DFT results

According to PBEsol, ordered Ta0.5Nb0.5C [P-6m2, #187] (same cell size and shape as TaNbN2) has a DOS near EF (about ±0.4 eV) of 0.694 states/eV per atom.
According to PBEsol, WO3 [Pm-3m] (-1.6% uniaxial strain along [001]) has a lowest zone-center optical phonon frequency (negative if imaginary) of -294.0 cm⁻¹.
At the r²SCAN level, tetragonal HfSrO3 (at 2.5 gigapascals) shows a length of lattice vector a of 5.701 Å, a lattice parameter c of 8.240 Å, a crystal density of 7.790 g/cc, an average nearest-neighbour interatomic distance of 2.168 Å and a mean Hf-site bond distance (CN = 6) of 2.060 Å. As measured, HfSrO3 (orthorhombic perovskite, Pnma) at ambient pressure has a density of 7.6 g/cm³.
At the SevenNet-l3i5 (machine-learned potential) level, ceria (CeO2) shows a bulk modulus K of 172 GPa. Measurements on it find a bulk modulus of 230 GPa (cerianite, powder, isothermal, K' assumed 4, diamond anvil cell XRD).
At the HSE06@PBE level, a sheet of Bi2Se2Te (in-plane εxx = εyy = -0.75%) shows a CBM depth below vacuum of 4.58 eV.
According to PBEsol, rock-salt CrN [Fm-3m, #225] (remark: not the ground state) has a total magnetic moment per atom of 0.91 Bohr magnetons per atom.
According to PET-OMat-S (machine-learned potential), Ir4ScY [F-43m, #216] has a ΔHf of -0.78 eV atom⁻¹.
According to MACE-MPA-0 (machine-learned potential), 2H delafossite InCuO2 has a C44 of 16.28 GPa, a ν (Hill average) of 0.366, a longitudinal sound velocity vl (polycrystalline) of 5.002 km/s, an aggregate shear-wave velocity VS of 2.299 km/s and a Debye characteristic temperature from elastic data of 317.0 K.
According to PBEsol, WC-type TaN has a DOS near EF (about ±0.2 eV) of 0.037 states/eV per atom.
At the AM05 level, Heusler MgNi2In [Fm-3m] (-0.75% biaxial strain in the (001) plane) shows a D(EF) of 0.570 states/eV per atom, an average electron speed at the Fermi level of 6.094 10⁵ m/s, an E(ε) − E(0) of 0.349 meV atom⁻¹ and an average in-plane normal stress (+ tensile, − compressive) of -0.533 GPa.
According to WC, c-BP has a computed band-gap energy of 1.27 eV. In the lab, it shows a band gap of 2.02 eV (zinc blende, single crystal, 298 K, indirect, photo-emf at Au contact).
At the PBEsol level, cubic TaC shows a DOS near EF (about ±0.2 eV) of 0.308 states/eV per atom, an average electron speed at the Fermi level of 9.803 10⁵ m/s, a modulus of rigidity (Hill average) of 226.5 GPa, a modulus of elasticity (Hill average) of 557.9 GPa, a C11 of 768.6 GPa and a C12 of 135.7 GPa. In the lab, it shows a shear modulus of 220 GPa (B1, 300 K), a Young's modulus of 560 GPa, a C11 of 595 GPa (B1, single crystal, ultrasonics) and a C12 of 150 GPa (B1, single crystal, neutron data).
At the PBEsol level, FeCsS2 [Immm, #71] shows a total magnetic moment per atom of 0.00 Bohr magnetons per atom.
According to PBE, ZnPbMg2Te4 [R3m, #160] (remark: doubtful) has an effective mass of electrons of 0.55 m0.
According to rigid-ion Morse (force field), ordered Mg0.4Zn0.6O [R-3m, #166] (uniaxial strain ∥ [11-20]: -1%) has an E(ε) − E(0) of 0.814 meV atom⁻¹ and an axial stress under uniaxial loading (tensile positive) of -2.842 GPa.
According to LDA, MgCd2GeO4 [P3m1] has a computed band-gap energy of 0.00 eV.
At the GFN1-xTB (tight binding) level, IrCo3Si4 [R3, #146] (remark: without LO-TO splitting) shows a maximum zone-center phonon frequency (no LO-TO splitting) of 387 cm⁻¹.
At the r²SCAN level, Mo5W [C2/m, #12] (biaxially strained by +3% in the (100) plane) shows a cell volume per atom of 16.3 Å³ per atom.
According to r²SCAN+D3(BJ), 1T-TiSe2 (at 1.5 gigapascals) (remark: without LO-TO splitting) has a maximum zone-center phonon frequency (no LO-TO splitting) of 321 cm⁻¹.
According to PBE+U, SrV2GeO6 [Cc] has a length of lattice vector a of 10.74 Å, a lattice constant b of 9.287 Å, a lattice parameter c of 5.609 Å and a conventional unit-cell parameter β of 107.3 deg.
According to PET-OMat-S (machine-learned potential), CoMn4Li7O12 [C2, #5] (remark: not the ground state) has a cell volume per atom of 8.8 Å³ per atom.
According to LDA, gamma-CuI [F-43m, #216] ((111)-plane biaxial strain: -2.25%, cell clamped out of plane) has an effective mass of electrons of 0.14 m0. In experiments on unstrained CuI (F-43m), the electron mass is 0.33 m_e (from emission band temperature shift, exciton-electron collision emission).
At the PBEsol level, TiSiN2O [Cc] shows a length of lattice vector a of 9.543 Å, a lattice constant b of 5.806 Å, a lattice parameter c of 5.086 Å, a crystal density of 2.828 g/cc, an average nearest-neighbour interatomic distance of 1.710 Å and a conventional unit-cell parameter β of 90.10 deg.
According to PBE, spinel AlCo2O4 has a maximum atom-resolved spin moment of 2.813 μB.